{"formula": "intermetallic CoAl5", "sg": "P2/m", "case": "neutral Al on the Co site (Al_Co), biaxially strained by +2% in the (001) plane ({111} in cubic notation), cell of 24 atoms", "xc": "PBE", "density of states within about 0.4 eV of the Fermi level [states/eV per atom]": 0.414}
{"formula": "beta-BaZn2As2", "sg": "I4/mmm", "case": "P substituting for As, 1 in 10", "xc": "PBEsol", "density of states within about 0.4 eV of the Fermi level [states/eV per atom]": 0.074}